Simulation summary

[SevenNet-0 (machine-learned potential)] Ba₂HfZrSO₅ (Imma): speed of sound (shear waves, polycrystal) = 3.351 km/s, θD from the mean sound velocity = 434.3 K
[r²SCAN] Ni (Fm-3m), (111) surface, 4.1 Å film: magnetization M = 0.7 μB/atom
[r2SCAN+rVV10] niobium oxydiiodide (C2), freestanding sheet, 2L: ionization potential = 5.5 eV
[r2SCAN+D3(BJ)] MgZnI₄ (P2/m), freestanding sheet, 2L: orientationally averaged effective hole mass (harmonic average) = 0.525 m₀
[PBE+D3(BJ)] WSSe (Imm2), sheet, 1 layer: ionization potential = 5.3 eV
[GGA-PBE] zincblende SiGe (110) surface (F4̄3m), H-passivated thin film, t = 5.9 Å: EA = 2.9 eV
[HSE06@PBE] thallium tantalum selenide (I4̄3m): calculated electronic band gap = 2.7 eV
[PBE+D3(BJ)] TaMoS2Te2 (P3m1) (remark: doubtful): density of states within about 0.4 eV of the Fermi energy = 0.454 states/eV per atom
[GGA-PBEsol] Si₄CGe₃ (R3m), v_Si⁰ (site 1 of 4), 32-atom host supercell, chemical potentials taken from the elemental phases: E_f = 1.8 eV
[vdW-DF-cx+U] MgZnSe₂ (112̄0) surface (R3m), d_slab = 12.2 Å (remark: doubtful: it includes the strain energy of another functional's geometry): surface energy = 0.5 J m-2
[LDA] SnGeO4 (I41md), (110) surface, 4.6 Å film: calculated Eg (direct) = 2.030 eV
[GGA-PBEsol] Ga3PAsSb (P3m1), (11-20) surface, 8.2 Å film (remark: doubtful: it includes the strain energy of another functional's geometry): surface energy = 0.6 J m-2
[MACE-MPA-0 (machine-learned potential)] SnGe₁₅ (P3m1), Al_Ge (site 5 of 15), 1 of 45 replaced: substitution energy = 0.2 eV
[GGA-PBEsol] MoReS₂Te₂ (Imm2), Reᵢ⁰, 24-atom host supercell, chemical potentials taken from the elemental phases: E_f = 3.4 eV
[GGA-PBEsol] chalcopyrite magnesium silicon nitride (110) surface (I4̄2d), d_slab = 14.7 Å: mean NN distance = 1.813 angstrom, film thickness (nucleus to nucleus) = 13.43 angstrom, minimum nearest-neighbour distance = 1.642 angstrom
[BLYP] HfZrV4H8 (I-4): atomic volume = 9 Å³ per atom
[WC] hafnium titanate (100) surface (Pmma), d_slab = 3.9 Å: ionization potential = 7.2 eV
[PBE+D3(BJ)] BiSb₃S₂Te₄ (Cm): atomic volume = 29 Å³ per atom
[GGA-PBEsol] TiVO₄ (010) surface (Cmmm), d_slab = 6.5 Å: mean NN distance = 1.836 angstrom, film thickness (nucleus to nucleus) = 5.854 angstrom, minimum nearest-neighbour distance = 1.767 angstrom
[GGA-PBE] MoW3P4Br4, sheet: enthalpy of formation = -0.1 eV/atom
[GGA-PBEsol] NiAs-type PtSn (P63/mmc), (10-10) surface, 10.7 Å film: density of states within about 0.2 eV of the Fermi energy = 0.413 states/eV per atom
[GGA-PBE] titanium(II) selenide (001) surface (Pnma), d_slab = 6.2 Å (remark: doubtful: it includes the strain energy of another functional's geometry): surface energy = 0.8 J m-2
[MACE-MPA-0 (machine-learned potential)] Ti₂GeSiO₈ (C2), v_O⁰ (site 2 of 4), 24-atom host supercell, chemical potentials taken from the elemental phases: E_f = 5.7 eV
[PBE+D3(BJ)] Na₃AgLi₄S₄ (P4̄3m): bulk modulus B = 42 GPa